{"compound": "CdTe₂Zn", "space_group": "R3m", "system": "Te-site F, site 3a: 0 0 0.13", "method": "r2SCAN+rVV10 with HSE06 band edges", "transition level above valence band (+1/-1) [eV]": 1.07, "transition level below conduction band (+1/-1) [eV]": 0.62}
{"compound": "NPr₃S₃ (001)", "space_group": "Pnma", "system": "terminated by S over S, Pr, Pr, Pr, NS, NS, Pr, Pr, Pr, S, S, S, S and 2 Pr, from the bulk band edges", "method": "r2SCAN meta-GGA", "remark": "4f levels left out", "ionization potential [eV]": 5.6}